Computed values

Formula, Symmetry, Method, Remark, Enthalpy of mixing ΔH_mix from the P2/m end members Zr4CN3 and Zr4SiN3 [meV/atom]
Zr8SiCN6, C2/m, revTPSS, doubtful: it includes the strain energy of another functional's geometry, 43.31